First-principles data

With r2SCAN, we obtain for CuS2ScSe2Ti [P4_122, No. 91] a shear modulus of 35 GPa and a Young's modulus of 91 GPa. With r2SCAN, we obtain for CaCoSi [Pnma, No. 62] a largest atomic moment of 1.03 μB, a magnetisation of 0.00 T, a size of the spin polarisation at Fermi level of 0.00 % and a lead of parallel spins over the best other order of -27 meV per magnetic atom.